Computed values

SCAN gives Ti3SiO8 (space group Immm, orthorhombic) (remark: doubtful: it includes the strain energy of another functional's geometry) an enthalpy of mixing ΔH_mix from the P42/mnm end members TiO2 and SiO2 of 48.17 meV per atom.